cubic TiRh3 (No. 221) | PET-OMAD-S (machine-learned potential) | compression modulus 233 GPa